Computed values

HfO2 (polar orthorhombic, No. 29) doped with Si and Ce on 3.12% and 3.12% of the cation sites respectively, stress-free, single Hf30SiCeO64 special quasirandom structure, collective polarization reversal through the Pbcm intermediate with oxygen crossing the cation planes by HSE06 on r2SCAN+rVV10 geometries (remark: not checked against measurements) => ferroelectric switching barrier 200.6 meV per formula unit
amorphous HfO2/amorphous In3GaZn2O8 heterostructure, O atom (bonded to 1 H at 0.96 Å, 1 Zn at 2.04 Å, 1 Hf at 2.16 Å and 1 In at 2.28 Å; bonded to the added H; 1.2 Å into the amorphous In3GaZn2O8 from the interface) at an O vacancy with added NH (charge +2; 0.4 Å into the amorphous In3GaZn2O8 from the interface) in a stack by PBEsol ΔSCF on HSE06 geometries (remark: atoms' shifts narrowly missed their lab check; one small model of the interface; includes a wider rearrangement of the stack; the passivant doesn't stay bonded at the defect; a lower structure may be missing) => change in the same atom's O 1s binding energy on introducing the defect 2.08 eV, O 1s binding-energy shift excluding final-state screening, vs. the same atom with no defect 1.27 eV, contribution of final-state screening to the oxygen 1s XPS shift compared with the same atom without the defect 0.81 eV
Pt(111) surface step *Pt(acac)2 + *O → *Pt(CH3C(O)CHC(CH2)O)(acac) + *OH, acac: acetylacetonate by r2SCAN+rVV10//rev-vdW-DF2 (remark: the same calculation in rev-vdW-DF2 missed its lab check; the barrier may be too low, as DFT didn't follow the whole path) => activation barrier from reactants adsorbed at infinite separation 0.89 eV
alpha-GaN, Fe-Si pair (Fe_{Ga}–Si_{Ga}), +1 charge state, S = 5/2, symmetry close to C1 by r2SCAN on HSE06 geometries => net unpaired spin on all iron atoms combined 4.00 electrons, net unpaired spin on all gallium atoms combined 0.11 electrons, net unpaired spin on all nitrogen atoms combined 0.88 electrons, net unpaired spin on all silicon atoms combined 0.01 electrons